DFT results

At the WC level, As incorporated on the P sublattice (site 7 of 7) in In$_{5}$Al$_{3}$P$_{7}$Sb (Pm) (1 in 14) (remark: doubtful: it includes the strain energy of another functional's geometry) shows a substitution energy E$_{sub}$ of 0.11 eV.

At the OFR2 level, a neutral W-on-Mo antisite in TaNbWMo (F$\bar{4}$3m) (32-atom cell, from the pure elements) (remark: doubtful: it includes the strain energy of another functional's geometry) shows a defect formation enthalpy ΔH$_{f}$ of 0.15 eV.

At the DFT-HSE06 level, the (1 0 0) facet of NaIO$_{3}$ (Pnma) (12.8 Å film) shows a specific surface energy of 0.28 J m-2.

At the DFT-PBEsol level, the (11-20) surface of KCaSbI6 (P312) (15.7 Å film) shows a CBM depth below vacuum of 4.10 eV.